DFT results

barium strontium antimonide Ba2SrSb2 (P2_1/c), (010) surface plane, top layer Ba, then Ba and Sr, from the bulk band edges
functional: DFT-HSE06
electron affinity: 1.14 eV

Zn2SnSiAs4 (I-42m), (101) surface plane, top layer a half layer of Sn, then As, from the bulk band edges
functional: DFT-HSE06
electron affinity: 4.12 eV

foordite tin niobate, (001) surface plane, top layer O, then O and O, from the bulk band edges
functional: DFT-r2SCAN
electron affinity: 4.61 eV

Cu6Zn3As4S12 (R3), (10-11) surface, ending in Zn over As (out of AsS), S (out of ZnS) and AsS, from the bulk band edges
functional: DFT-HSE06
electron affinity: 3.39 eV

C12H8MnN4S2 (C2/c), (001) surface, ending in S over C and H, from the bulk band edges
functional: DFT-HSE06
electron affinity: 3.91 eV

titanium tin oxide TiSn4O10 (P-1), (-112) surface plane, top layer 5 O, then Ti2Sn8O10, from the bulk band edges
functional: DFT-HSE06
electron affinity: 5.30 eV

BaNiF4 (barium nickel tetrafluoride) (Cmc2_1), (110) surface plane, top layer F, then Ba, from the bulk band edges
functional: r2SCAN+U
electron affinity: 1.05 eV

Sr3CuIrO6 (C2/c), (110) surface, ending in SrO over O, from the bulk band edges
functional: DFT-r2SCAN
electron affinity: 3.00 eV

indium aluminum antimonide InAlSb2 (R3m), (11-20) surface plane, top layer InAlSb2, then InAlSb2, from the bulk band edges
functional: DFT-HSE06
electron affinity: 3.71 eV

Cs2Li2GeO4 (P-1), (010) surface plane, top layer CsO, then Li, from the bulk band edges
functional: DFT-r2SCAN
electron affinity: -0.98 eV

LaSi2P6 (Cmc2_1), (130) surface plane, top layer P (out of LaSiP2), then P, 3 P, LaSiP (out of LaSiP2) and LaSiP, from the bulk band edges
functional: DFT-HSE06
electron affinity: 3.81 eV

barium calcium chromium oxide BaCaCr2O8 (P-3m1), (10-12) surface plane, top layer O, then CrO3, from the bulk band edges
functional: DFT-r2SCAN
electron affinity: 4.57 eV

příbramite (CuSbSe2) (Pnma), (102) surface, ending in Se over 2 Cu, from the bulk band edges
functional: r2SCAN+rVV10
electron affinity: 4.18 eV
experiment: CuSbSe2 (Pnma): electron affinity 3.84 eV (hydrazine solution-processed film, from valence band edge plus gap)

SnSbBS4 (P2_1), (10-1) surface plane, top layer Sn, then S, from the bulk band edges
functional: r2SCAN+rVV10
electron affinity: 3.71 eV

rubidium tungsten chloride RbW3Cl9 (P-3), (10-10) surface plane, top layer 2 Cl, then Cl, from the bulk band edges
functional: DFT-HSE06
electron affinity: 4.40 eV

copper gallium aluminum selenide Cu3GaAl2Se6 (C2), (111) surface plane, top layer 3 Cu, then 3 Se, 3 Cu, 3 Se and Ga2Al, from the bulk band edges
functional: DFT-r2SCAN
electron affinity: 3.97 eV

B3 aluminium arsenide, (110) surface plane, top layer AlAs, then AlAs, from the bulk band edges
functional: DFT-r2SCAN
electron affinity: 3.78 eV
experiment: AlAs (zincblende, F-43m): electron affinity 3.5 eV (298 K)

trigonal kalsilite (KAlSiO4), (11-20) surface plane, top layer O, then O and KAlSiO, from the bulk band edges
functional: DFT-HSE06
electron affinity: 2.02 eV

Cu2VO3(PO4) (Cm), (010) surface plane, top layer Cu, then 2 O, from the bulk band edges
functional: DFT-HSE06
electron affinity: 5.13 eV

GdMoO4Cl (C2/m), (100) surface, ending in O over Cl and Mo, from the bulk band edges
functional: DFT-r2SCAN
electron affinity: 5.97 eV

gadolinium yttrium oxide Gd11Y5O24 (C2), (21-1) surface plane, top layer 3 O, then 3 O, 3 O, 3 O and Gd5Y, from the bulk band edges
functional: DFT-r2SCAN
electron affinity: 1.76 eV

alpha-iron tetraphosphide, (001) surface plane, top layer P, then 2 P and P, from the bulk band edges
functional: DFT-HSE06
electron affinity: 3.72 eV

pyrite-type platinum dinitride, (100) surface plane, top layer N, then Pt, from the bulk band edges
functional: DFT-HSE06
electron affinity: 3.51 eV

C2H6CdO6 (P21/c), (100) surface, ending in H over O and H, from the bulk band edges
functional: r2SCAN+rVV10
electron affinity: 1.43 eV